SiMe3(OH) adsorbed on bare RuAl(110), molecular adsorbate, areal density 1.00 nm⁻² by rev-vdW-DF2 (remark: the same calculation in r2SCAN+rVV10 missed its lab check) => adsorbate binding energy E<sub>b</sub> (more negative = stronger binding) -0.89 eV